Computed values

1. Fe9Al15O32 in C2/m, N substituting for O (site 11 of 12), 1 in 32: HSE12 (remark: not the ground state) M_tot per cell 38 Bohr magnetons, max. atomic spin moment ms 4.182 Bohr magnetons
2. Co2ZnAl3(110) surface in #123, t_film = 4.0 Å: DFT-PBEsol E_surf 1.81 J/m2